Calculations on the (110) surface of WMoN [P2/m] (7.4 Å film) with PBE yield an average distance from each atom to its closest neighbor of 2.100 Å, a z_max − z_min of the slab's atomic positions of 5.686 Å and a shortest interatomic distance d_min of 2.051 Å.

With PBE, we obtain for a (0 0 1)-oriented surface of indium(II) telluride-II (9.4-Å-thick slab) an average distance from each atom to its closest neighbor of 3.111 Å, a z_max − z_min of the slab's atomic positions of 6.644 Å and a shortest interatomic distance d_min of 3.085 Å.